At the optB88-vdW level, ε-HfH2 [I4/mmm] shows a density of states within about 0.2 eV of the Fermi level of 0.165 states/eV per atom.
According to DFT (LDA), the (001) surface plane of AgCa [Cmcm] (thickness t = 18.3 Å) has a density of states within about 0.2 eV of the Fermi level of 0.555 states/eV per atom.
At the DFT-PBE level, the (110) surface plane of MnV [Pm-3m] (thickness t = 10.2 Å) (remark: doubtful) shows a density of states within about 0.2 eV of the Fermi level of 0.919 states/eV per atom.
According to DFT-PBE, Mn2P2As3Cl3 [P31m] has a density of states within about 0.2 eV of the Fermi level of 0.158 states/eV per atom, a spin polarisation near the Fermi level of -7.32 % and a largest spin moment on one atom of 3.945 μB.
According to PBE+D3(BJ), a 2D form of Sn2TiS4Se2 [C2/m] (1L nanosheet) has a density of states within about 0.2 eV of the Fermi level of 0.163 states/eV per atom.
According to DFT-PBEsol, AgLi [R-3m] has a density of states within about 0.2 eV of the Fermi level of 0.326 states/eV per atom and a mean Fermi velocity of 10.23 10⁵ m/s.
According to DFT-PBE, a (110) film of MgPd (about 9 Å thick, with Al for the outermost Mg) (remark: doubtful) has a density of states within about 0.2 eV of the Fermi level of 0.476 states/eV per atom.
According to DFT (LDA), a 2D form of 1T-TiSe2 [P-3m1] (1L nanosheet) has a density of states within about 0.2 eV of the Fermi level of 0.301 states/eV per atom.
According to DFT-r2SCAN, the (11-20) surface plane of NbZrHfN3 [P3m1] (thickness t = 4.8 Å) has a density of states within about 0.2 eV of the Fermi level of 0.454 states/eV per atom.
At the DFT-r2SCAN level, a sheet of WTe2 [Pmn21] (2 layers) shows a density of states within about 0.2 eV of the Fermi level of 0.148 states/eV per atom.
According to DFT (LDA), Ag2Mg [Immm] has a density of states within about 0.2 eV of the Fermi level of 0.294 states/eV per atom, a mean Fermi velocity of 12.32 10⁵ m/s, a shear modulus (Hill average) of 27.80 GPa, a Young's modulus (Hill average) of 76.23 GPa, a Poisson's ratio (Hill average) of 0.371 and a longitudinal speed of sound in a polycrystal of 4.115 km/s.
At the DFT-PBE level, the (11-20) surface plane of In3AgNi [P3m1] (thickness t = 4.6 Å) (remark: doubtful) shows a density of states within about 0.2 eV of the Fermi level of 0.591 states/eV per atom.